{"compound": "(10-14) ScAlO3 surface", "space_group": "R-3", "method": "r2SCAN", "surface energy [J/m2]": 1.6}
{"compound": "(001) perovskite CaRhO3 surface", "space_group": "Pnma", "method": "r2SCAN", "surface energy [J/m2]": 1.5}
{"compound": "(111) TiMoTc2 surface", "space_group": "Fm-3m", "method": "r2SCAN", "surface energy [J/m2]": 3.2}
{"compound": "CuMnVO4", "space_group": "Cmcm", "system": "(100) surface", "method": "r2SCAN+U", "surface energy [J/m2]": 0.7}
{"compound": "(130) Mg6Pd surface", "space_group": "Cmcm", "method": "r2SCAN", "surface energy [J/m2]": 0.9}
{"compound": "(100) YCo9Si2 surface", "space_group": "I41/amd", "method": "r2SCAN", "surface energy [J/m2]": 2.1}
{"compound": "MnIr5", "space_group": "P2/m", "system": "(111) surface", "method": "r2SCAN+rVV10", "surface energy [J/m2]": 2.8}
{"compound": "Sc3MgIn", "space_group": "Cmcm", "system": "(010) surface", "method": "r2SCAN", "surface energy [J/m2]": 1.1}
{"compound": "Rb2BaO2", "space_group": "Pbcn", "system": "(100) surface", "method": "r2SCAN", "surface energy [J/m2]": 0.3}
{"compound": "(100) YbBr2 surface", "space_group": "Pnnm", "method": "r2SCAN", "surface energy [J/m2]": 0.3}
{"compound": "Cu2HfGa", "space_group": "P63/mmc", "system": "(10-12) surface", "method": "PBEsol", "surface energy [J/m2]": 2.1}
{"compound": "(10-14) NaSb2Te4 surface", "space_group": "R-3m", "method": "r2SCAN+rVV10", "surface energy [J/m2]": 0.3}
{"compound": "(100) Rb3AuSn4 surface", "space_group": "Pmmn", "method": "r2SCAN+rVV10", "surface energy [J/m2]": 0.3}
{"compound": "Hf2PbC", "space_group": "P63/mmc", "system": "(10-10) surface", "method": "r2SCAN", "surface energy [J/m2]": 1.6}
{"compound": "(211) Hg2GeSiAs4 surface", "space_group": "I-4", "method": "PBEsol", "surface energy [J/m2]": 0.5}
{"compound": "(10-10) Ba3InRu2O9 surface", "space_group": "P63/mmc", "method": "r2SCAN", "remark": "may be polar", "surface energy [J/m2]": 1.4}
{"compound": "(116) Ta2Ru surface", "space_group": "I4/mmm", "method": "r2SCAN", "surface energy [J/m2]": 2.8}
{"compound": "(102) Ba3Sn2 surface", "space_group": "P4/mbm", "method": "r2SCAN+rVV10", "surface energy [J/m2]": 0.6}
{"compound": "(107) Hf2Zn surface", "space_group": "I4/mmm", "method": "r2SCAN", "surface energy [J/m2]": 2.0}
{"compound": "(100) Co8N surface", "space_group": "Fm-3m", "method": "r2SCAN", "surface energy [J/m2]": 2.1}
{"compound": "(010) SnWO4 surface", "space_group": "Pnna", "method": "r2SCAN", "remark": "may be polar", "surface energy [J/m2]": 1.8}
{"compound": "(10-1) LiBi4Nb3O14 surface", "space_group": "C2/c", "method": "r2SCAN+rVV10", "surface energy [J/m2]": 0.9}
{"compound": "(0001) Y6TeO12 surface", "space_group": "R-3", "method": "r2SCAN+rVV10", "surface energy [J/m2]": 1.1}
{"compound": "(01-15) Hf3Ti2Al3 surface", "space_group": "R-3m", "method": "r2SCAN", "surface energy [J/m2]": 1.9}
{"compound": "Ca3In4Sn", "space_group": "Cmcm", "system": "(114) surface", "method": "r2SCAN+rVV10", "surface energy [J/m2]": 0.7}
{"compound": "(10-10) CaSO4 surface", "space_group": "P6222", "method": "r2SCAN", "surface energy [J/m2]": 0.4}
{"compound": "(211) Ba2S3 surface", "space_group": "I41md", "method": "r2SCAN", "surface energy [J/m2]": 0.5}
{"compound": "(001) AgCuCdSnS4 surface", "space_group": "I-4", "method": "r2SCAN", "remark": "may be polar", "surface energy [J/m2]": 1.0}
{"compound": "(131) Zr6C3O2 surface", "space_group": "C2/m", "method": "r2SCAN", "surface energy [J/m2]": 1.7}
{"compound": "(118) Hf3TaRu4 surface", "space_group": "P4/mmm", "method": "r2SCAN", "surface energy [J/m2]": 2.6}
{"compound": "(010) ZnBe2Te3 surface", "space_group": "Cc", "method": "r2SCAN", "surface energy [J/m2]": 0.4}
{"compound": "(10-10) Zr4TlC3 surface", "space_group": "P63/mmc", "method": "r2SCAN", "surface energy [J/m2]": 1.9}